Computed values

Formula	System	Method	Quadrupole coupling eQVzz/h of ⁶⁹Ga [MHz]	Field-gradient asymmetry η	Net spin on the atom (in its Voronoi cell) [electrons]	Net s spin on the atom (in its PAW sphere) [electrons]	Net p spin on the atom (in its PAW sphere) [electrons]	Net d spin on the atom (in its PAW sphere) [electrons]
gallium mononitride (GaN)	v_Ga–In_Ga pair, charge -1, spin 1, about Cs symmetry, nucleus: Ga with 4 N at 1.85 to 1.98 Å, 3.3 Å from the atom with the most spin, mean of 2 alike	DFT-HSE06	-26.1	0.30	-0.001	-0.001	-0.001	0.001